First-principles data

r²SCAN run on PdAu3Sn in P3m1, -2.25% biaxial strain in the (0001) plane, other dimensions held finished: calculated band gap = 0.00 eV
PET-OMAD-S (machine-learned potential) run on ZrWSi₂ in Pmmm, No. 47 finished: volume = 15.8 Å³/atom